- amorphous mixed oxide of indium, gallium and zinc in the atomic proportions 10:1:1, In atom (bonded to 6 O; 2.66 Å from the defect) at an O vacancy holding two H (charge +2; as one H on metal and a hydroxyl; the missing O was bonded to 3 In; nearest metals In at 1.8 Å, In at 2.3 Å, In at 2.3 Å, In at 3.2 Å and In at 3.6 Å): r2SCAN meta-GGA (remark: not checked against measurements; a learned potential made the glass; without the cell's charged background, about 0.2 eV higher per unit of positive charge; with the core hole its sign may differ) In 1s XPS binding energy shift (initial-state approximation) referenced to the mean of all In sites in the defect-free film 0.07 eV, initial-state In 1s core-level binding energy shift relative to the same atom in the defect-free structure 0.14 eV
- elementary step CH3CH2CH* → CH3CH2C* + H* on the Al-terminated (110) surface of γ-TiAl: harmonic transition-state theory on optB88-vdW//rev-vdW-DF2 (remark: the same calculation in rev-vdW-DF2 missed its lab check on barriers) lg(k_fwd/s⁻¹) at 200 °C 9.7, lg(k_fwd/s⁻¹) at 300 °C 10.3, lg(k_fwd/s⁻¹) at 400 °C 10.8, log10 of the reverse rate constant in s⁻¹ at 300 °C, per site at unit coverages 5.7
- EtCOOH adsorbed on bare NiAl(110), coverage 1.08 per nm², intact: r2SCAN+rVV10 Bader charge on the adsorbate (net, positive for electron loss) -0.17 e, work function change upon adsorption -1.26 eV
- amorphous mixed oxide of indium, gallium and zinc in the atomic proportions 1:2:1, Ga atom (with a share of the trapped electrons; neighbours O at 1.83, 1.90 and 1.91 Å; nearest metal In at 2.64 Å; 2.0 Å from the defect) at an O vacancy (charge 0; the missing O was bonded to 3 In and 1 Ga; nearest metals In at 1.3 Å, Ga at 2.0 Å, In at 2.4 Å, In at 2.5 Å and Zn at 3.1 Å): r2SCAN ΔSCF (remark: not checked against measurements; a learned potential made the glass) EB(Ga 2p) − ⟨EB(Ga 2p, defect-free film)⟩ -0.10 eV
- OH-terminated amorphous SiO2 (4.1 OH/nm²), reaction O-H* + O-SiMe2(NMe2)* → (O)2SiMe2* + HNMe2 (later ligand exchange; following O-H* + SiMe2(NMe2)2 → O-SiMe2(NMe2)* + HNMe2; the grafted Si is bonded to one O of the surface), 1.45 nm² cell: ωB97M-V//r2SCAN+rVV10 with a CCSD(T) cluster correction (remark: r2SCAN+rVV10 missed its lab check on barriers; a lower path may exist; one patch of a glass that a learned potential made) Ea 0.84 eV, Eb,rev referenced to the adsorbed products 1.02 eV
- monoclinic HfO2 (P21/c, monoclinic), substitutional Co impurity at the Hf site, net spin 3 μB at charge +2 and 2 μB at charge +1, in a metastable form at charge +1: HISS (remark: the same atoms are lower as another defect; the spin is unsure; a lower electronic state was found; such values missed their lab check) full width at half maximum of the emission band at 0 K for electron capture at charge +2 0.48 eV
- Al(N(CH3)2)2Cl on Al/Sc-terminated Al3Sc(111): detailed balance with unit sticking on r2SCAN+rVV10//rev-vdW-DF2 (remark: the same calculation in rev-vdW-DF2 missed its lab check on binding energies) log10 of the desorption rate constant in s⁻¹ at 200 °C -3.7, log10 of the desorption rate constant in s⁻¹ at 300 °C 0.3, log10 of the desorption rate constant in s⁻¹ at 400 °C 3.1
- aqueous cleavage of the Ga-N bond of Ga(OH)2(H2O)-NHGa(OH)2(H2O) (a cluster model of GaN) by oxalic acid, 3 further explicit waters, etchant at 1 mol/L, a path on which the metal first binds the new group: ωB97M-V/C-PCM//B3LYP-D4 (remark: this method missed its lab check; the change with temperature is unreliable; rough, as its top isn't a saddle; the metal has fewer neighbors than in many solids, so may react far more easily than its film; the metal may hold too few waters; ωB97M-V's barriers on metals are below measured ones; forms with a further bridge, which can be much lower, were left out) log10 of the reaction rate per bond in 1/s from the Eyring equation at 80 °C with 1 M etchant 4.2
- cubic Ta (Im-3m, cubic), in shear on (110) along [001], other stresses relaxed: r2SCAN meta-GGA Cauchy shear stress at 1.4% shear strain 1.02 GPa, Cauchy shear stress at 3.5% shear strain 2.58 GPa, Cauchy shear stress at 7% shear strain 4.68 GPa, Cauchy shear stress at 10.5% shear strain 6.01 GPa, Cauchy shear stress at 14% shear strain 8.14 GPa
- CH3N(C)CH(O)CHN(C)CH3 adsorbed on the Co(0001) surface: rev-vdW-DF2 (remark: this method missed its lab check) formation energy relative to CH4(g), NH3(g), H2O(g) and H2(g) 7.28 eV
- gaseous NH2, name: amino radical: r2SCAN-D4//ωB97X-D3(BJ) (remark: not checked against measurements) first vertical ionization energy 11.99 eV, electron affinity (vertical) 0.52 eV, adiabatic electron affinity (AEA) 0.53 eV, vertical photodetachment energy of the anion 0.52 eV
- Si substituting for Mo at the coincidence interface of tetragonal MoSi2(110) with β-Si3N4(0001), substituting for Mo 2.0 Å from the interface plane, one antisite atom per 0.53 nm², matched at 3:1 surface cells, rotated by 29.9°, Si3N4 strained by 3.1% and 2.8%: r2SCAN meta-GGA (remark: not checked against measurements; an idealized interface, with no sites tried inside the Si3N4; the two sides sheared, so it depends on the coverage; the antisite atom relaxes over 1 Å off that site) segregation energy relative to a substitutional site in bulk MoSi2 (negative = favorable segregation) -2.98 eV